First-principles data

formula; space group; system; theory; remark; result
Zr4N3; C2/m; -; r²SCAN; -; "mean interband contribution to Im ε between 800 and 2500 nm 34.4; spectrally averaged (700–1350 nm) volume-normalised absorption of a small nanosphere in water 4.9 μm² per μm³; spectrally averaged (400–700 nm) volume-normalised absorption of a small nanosphere in water 16.3 μm² per μm³"
CaSnO3 (calcium stannate); R-3, #148; (10-17)-oriented surface; r²SCAN; -; surface energy γ 1.10 J m⁻²
Tl2ZnSc3; P4/mmm, #123; -; r²SCAN; -; "volumetric mass density 7.87 g/cm³; energy above the lowest-energy combination of other phases 18 meV per atom; E_coh 3.32 eV atom⁻¹; density of states at the Fermi level 0.43 per eV per atom"
NdSiSe3; P2_1/c, #14; -; r2SCAN+rVV10; 4f moments left out; total magnetic moment per atom 0.00 Bohr magnetons per atom
Ti4HfTe10; C2/m, #12; -; r2SCAN+rVV10; -; total magnetic moment per atom 0.00 Bohr magnetons per atom
CdLi2GeSe4; Pmn2_1, #31; temperature: 300; Boltzmann equation in PET-MAD, on a structure that the potential relaxed and DFT didn't; -; "isotropic average of the lattice thermal conductivity κ_l at room temperature from MLP-based BTE calculations 3.44 W/mK; lattice thermal conductivity (LTC) along the highest-LTC direction, MLFF-based BTE, 300 K 4.08 W/mK; lattice contribution to the thermal conductivity at room temperature, minimized over direction (Boltzmann equation, ML interatomic potential) 2.37 W/mK; lattice thermal conductivity anisotropy ratio κ_max/κ_min at room temperature (BTE, machine-learned potential) 1.72; direction-averaged LTC in the isotopically pure limit at room temperature (MLP-based phonon BTE) 3.53 W/mK; mean ratio of phonon linewidth to phonon frequency at room temperature from the Boltzmann equation with MLIP force constants 1.50 %"
manganese aluminum boride MAB phase; -; -; PBEsol; -; total magnetic moment per atom 0.00 Bohr magnetons per atom
Be2Si2AsP3; C2; temperature: 300, mass of: As, mass: 31.0; Boltzmann equation in the hybrid HSE06, with As's mass set to 31; -; "average lattice thermal conductivity at room temperature from the Boltzmann transport equation (HSE06, mass of one element changed) 122.54 W/mK; largest principal value of the HSE06 BTE lattice thermal conductivity tensor at room temperature after mass substitution on one element 128.25 W/mK; phonon thermal conductivity κ_ph in the lowest-κ direction at room temperature, from the Boltzmann equation with the HSE06 hybrid functional and a modified mass for one element 117.70 W/mK; lattice thermal conductivity anisotropy ratio κ_max/κ_min at room temperature (BTE, HSE06, one element's mass changed) 1.09; directionally averaged lattice thermal conductivity of the isotopically pure crystal at room temperature from the Boltzmann transport equation using HSE06, with an altered atomic mass for one element 124.74 W/mK; phonon ⟨Γ/ω⟩ at room temperature (HSE06, BTE, modified mass for one element) 0.20 %"